Computed values

We ran r2SCAN+rVV10 on a Sn atom (bonded to 4 Cl, and to Si of the surface) of intact adsorbed SnCl4 on bare (010) surface of NiSi (space group Pnma, b < a and b < c) (at a coverage of 0.89/nm²) (remark: the thin slab distorts; the surface is metastable, as it has a lower form; partly dissociated, with a bond stretched by over 18%; at best metastable, as a reacted form is lower) and found that its smallest bonded Sn–Cl distance is 2.35 Å, its longest Sn-Cl bond distance is 2.80 Å, its adsorbate–surface Sn–Si bond length is 2.74 Å and its height relative to the topmost heavy atom of the surface before adsorption is 2.3 Å.